Computed values

At the DFT-HSE06 level, Ca2Ga7Ge in P-4m2 shows an electronic density of states near the Fermi level (within about 0.4 eV) of 0.210 states/eV per atom.

According to DFT-PBEsol, the Mg_Ca⁰ defect in CaInMg in P31m, No. 157 (calculated in a cell of 27 atoms) has an electronic density of states near the Fermi level (within about 0.4 eV) of 0.546 states/eV per atom.

At the r2SCAN+SOC level, Al substituting for Cu in Sr2CuO3 in Immm (1 in 5) (remark: doubtful: the average over energy may be far from the value at the Fermi level itself, and can even change the other way) shows an electronic density of states near the Fermi level (within about 0.4 eV) of 0.136 states/eV per atom.

According to DFT (LDA), the Ta_Sc defect in AlGaSc in P-6m2, No. 187 (1 of 12 replaced) has an electronic density of states near the Fermi level (within about 0.4 eV) of 0.371 states/eV per atom.

According to DFT-HSE06, Al2AuBaGe in I4mm, No. 107 has an electronic density of states near the Fermi level (within about 0.4 eV) of 0.258 states/eV per atom.

At the DFT-HSE06 level, the Na_Cu defect in infinite-layer CaCuO2 (1 of 8 replaced) shows an electronic density of states near the Fermi level (within about 0.4 eV) of 0.099 states/eV per atom.

At the DFT-PBEsol level, Nb7RuTa in Imm2, No. 44 shows an electronic density of states near the Fermi level (within about 0.4 eV) of 0.970 states/eV per atom and an excess enthalpy over a mechanical mixture of I4/mmm Ta8Ru and I4/mmm Nb8Ru of 5.496 meV atom⁻¹.

According to rMS-RPBEl, Sc12TiAl3 in P4/mmm has an electronic density of states near the Fermi level (within about 0.4 eV) of 1.291 states/eV per atom.